Crystal  Space group  Functional  Harmonic mean of the directional hole effective masses [m0]  Median energy of optical transitions [eV]
rhombohedral Al$_3$RaBa$_2$Si$_3$H$_3$  R3  HLE17  1.050  3.275